When a (11-20)-oriented surface of hexagonal-diamond Ge in P6_3/mmc, no. 194 (H-capped slab of thickness 4.1 Å) is calculated with DFT-PBEsol, the calculated bandgap is 2.61 eV.
When the (11-20) surface of YGa2 in P6/mmm (10.6 Å film) is calculated with optB88-vdW, the density of states N(E) averaged over approximately EF ± 0.2 eV is 0.676 states/eV per atom.
We ran PBE+D3(BJ) on a two-dimensional crystal of InGaSSe in Cm, no. 8 (1L nanosheet) and found that its avg. NN distance rNN is 2.460 Å, its thickness d from the bottommost to the topmost atom is 5.359 Å, its cell length a is 3.811 Å and its b-axis lattice constant is 13.21 Å.
We ran DFT-PBEsol on a (0 1 0)-oriented surface of TaNbP2 in Pc, no. 7 (t_film = 14.1 Å) and found that its E_vac − EF is 4.08 eV.